Simulation summary

harmonic transition-state theory on optB88-vdW//rev-vdW-DF2 run on surface reaction SiCl₂CH₂CHCH₂* → SiClCH₂CHCH₂* + Cl* on the Ni-terminated δ-Ni₂Si(100) surface (axes b < a < c) (remark: the same calculation in rev-vdW-DF2 missed its lab check on barriers) finished: log10 k_fwd (s⁻¹) at 200 °C = 9.6, log10 k_fwd (s⁻¹) at 300 °C = 10.2, log10 k_fwd (s⁻¹) at 400 °C = 10.6, log10 of the site-normalized backward rate constant in s⁻¹ at unit coverages, 300 °C = 11.2